Simulation summary

N on O's site with added H near the interface of amorphous Al2O3 on amorphous InGaZnO4, 6.5 Å into the amorphous InGaZnO4 from interface 1 by HSE06 (remark: one site in one model; a metastable level; the glass itself may hold the carrier; the passivant doesn't stay bonded at the defect; includes a wider rearrangement of the stack; an unsure charge correction; this method missed its lab check) => ε(+4/+3) − E$_{VBM}$, a-InGaZnO$_{4}$ 1.93 eV
O vacancy next to 2 N incorporated in place of 2 O near the interface of an amorphous SiO$_{2}$ film on amorphous InGaZnO$_{4}$ in model 2, 3.2 Å deep in a-InGaZnO$_{4}$, measured from interface 1 by HSE06 (remark: one site in one model; a metastable level; the glass itself may hold the carrier; involves a charge at which two N have bonded as N2 or its anion; a nearby site is lower; a lower state of another sort isn't counted; the defect moves or rebonds away from this site; includes a wider rearrangement of the stack; an unsure charge correction; this method missed its lab check) => ε(+5/+4) − E$_{VBM}$, a-InGaZnO$_{4}$ 2.27 eV